Relaxed structures from a DFT study of Fe on Ga's site next to Sc on Ga's site in GaN (P63mc)

They can include metastable forms, forms that only their symmetry keeps from distorting, and reference structures, such as a clean host or a free molecule. Many lattices were held, and may come from another functional. Learned potentials proposed many of the starting structures, and made any amorphous part.

A supercell with the defect (1 Fe, 76 Ga, 78 N and 1 Sc atoms, net moment 5 μB), relaxed in HSE06:
156
Lattice="11.1438 -2.7574 5.1846 -1.592 -8.2721 10.3692 6.3679 -5.5148 -10.3692" pbc="T T T"
N 7.959 -6.434 -8.414
Ga 6.369 -7.354 -7.774
N 6.371 -7.354 -5.816
N 9.551 -7.352 -5.827
N 12.726 -7.356 -5.824
N 4.773 -4.595 -5.823
Ga 6.372 -9.19 -5.17
Ga 4.776 -6.432 -5.189
Ga 7.964 -6.43 -5.19
Ga 11.14 -6.435 -5.185
N 6.37 -9.192 -3.198
N 9.565 -9.187 -3.241
N 12.74 -9.191 -3.233
N 15.921 -9.194 -3.229
N 4.767 -6.427 -3.239
N 7.97 -6.427 -3.24
N 11.145 -6.433 -3.231
N 3.181 -3.674 -3.231
N 6.368 -3.68 -3.229
Ga 4.747 -10.124 -2.62
Ga 7.991 -10.128 -2.612
Ga 11.152 -10.11 -2.593
Ga 14.328 -10.111 -2.594
Ga 9.554 -7.353 -2.594
Ga 12.735 -7.354 -2.593
Ga 15.914 -7.356 -2.592
Ga 6.369 -7.321 -2.608
Ga 4.772 -4.59 -2.592
Ga 7.963 -4.592 -2.592
N 4.665 -10.158 -0.681
N 8.063 -10.169 -0.674
N 6.369 -7.241 -0.671
N 6.386 -12.874 -0.645
N 11.175 -10.113 -0.64
N 14.335 -10.11 -0.642
N 9.554 -7.354 -0.638
N 12.738 -7.352 -0.639
N 3.18 -7.349 -0.637
N 4.765 -4.571 -0.639
N 7.973 -4.574 -0.64
N 11.146 -4.596 -0.638
N 3.182 -1.836 -0.637
Fe 4.753 -11.972 -0.007
Ga 7.992 -11.976 -0.003
Ga 11.153 -11.951 -0.003
Ga 14.327 -11.946 -0.009
Sc 6.364 -9.199 -0.042
Ga 9.59 -9.199 -0.003
Ga 12.751 -9.189 0.002
Ga 4.765 -6.401 -0.003
Ga 7.972 -6.403 -0.002
Ga 11.146 -6.433 0
Ga 14.327 -6.432 0
Ga 3.175 -3.668 0.003
Ga 6.371 -3.675 -0.002
Ga 1.591 -0.921 0
N 14.314 -11.943 1.942
N 9.553 -14.709 1.953
N 7.962 -11.951 1.953
N 4.772 -11.949 1.967
N 11.14 -11.948 1.952
N 3.179 -9.191 1.953
N 6.367 -9.192 2.029
N 9.554 -9.193 1.954
N 12.736 -9.189 1.956
N 1.591 -6.432 1.955
N 4.775 -6.432 1.953
N 7.96 -6.433 1.955
N 11.143 -6.435 1.954
N 3.181 -3.676 1.957
N 6.369 -3.678 1.953
N 9.552 -3.68 1.952
Ga 6.369 -12.867 2.591
Ga 9.552 -12.871 2.592
Ga 12.728 -12.868 2.589
Ga 4.766 -10.112 2.614
Ga 7.968 -10.116 2.61
Ga 11.146 -10.111 2.593
Ga 14.327 -10.11 2.592
Ga 3.184 -7.352 2.59
Ga 9.551 -7.354 2.592
Ga 12.734 -7.352 2.593
Ga 6.368 -7.345 2.61
Ga 1.59 -4.594 2.596
Ga 4.775 -4.594 2.591
Ga 7.96 -4.596 2.593
Ga 11.143 -4.597 2.592
Ga 3.184 -1.837 2.59
Ga 6.367 -1.841 2.591
N 14.294 -15.654 4.538
N 6.366 -12.865 4.546
N 9.542 -12.87 4.546
N 12.704 -12.87 4.543
N 1.591 -10.11 4.546
N 11.142 -10.109 4.548
N 3.187 -7.355 4.544
N 9.55 -7.353 4.547
N 12.732 -7.351 4.547
N 4.776 -4.597 4.544
N 7.954 -4.605 4.547
N 11.143 -4.597 4.547
N 4.768 -10.113 4.563
N 7.966 -10.113 4.56
N 6.366 -7.348 4.561
N 1.592 -4.595 4.552
Ga 12.724 -14.708 5.182
Ga 4.773 -11.952 5.186
Ga 7.957 -11.95 5.189
Ga 14.283 -11.95 5.183
Ga 11.126 -11.947 5.185
Ga 3.18 -9.191 5.19
Ga 6.367 -9.192 5.18
Ga 9.553 -9.189 5.19
Ga 12.732 -9.187 5.185
Ga 1.595 -6.439 5.176
Ga 4.774 -6.432 5.188
Ga 7.959 -6.437 5.191
Ga 11.141 -6.434 5.186
Ga 3.189 -3.674 5.178
Ga 6.368 -3.678 5.182
Ga 9.545 -3.691 5.186
N 12.733 -14.706 7.137
N 7.962 -11.947 7.14
N 11.14 -11.948 7.138
N 3.183 -9.195 7.141
N 6.368 -9.193 7.137
N 9.554 -9.188 7.143
N 1.597 -6.446 7.126
N 4.776 -6.434 7.14
N 7.963 -6.435 7.144
N 11.144 -6.433 7.141
Ga 9.551 -12.868 7.778
Ga 12.731 -12.869 7.777
Ga 1.59 -10.11 7.779
Ga 4.777 -10.113 7.774
Ga 7.96 -10.109 7.774
Ga 11.144 -10.111 7.775
Ga 0.004 -7.356 7.771
Ga 3.188 -7.359 7.778
Ga 6.368 -7.356 7.774
Ga 9.555 -7.351 7.782
N 4.783 -10.114 9.728
N 7.964 -10.105 9.727
N 11.146 -10.113 9.727
N 3.208 -7.376 9.729
N 6.374 -7.356 9.727
N 9.558 -7.35 9.739
Ga 7.969 -11.939 10.368
Ga 11.145 -11.95 10.368
Ga 3.192 -9.204 10.368
Ga 6.371 -9.191 10.365
Ga 9.556 -9.193 10.361
N 11.143 -11.951 12.322
N 6.366 -9.191 12.32
N 9.55 -9.203 12.312
Ga 7.954 -10.116 12.957
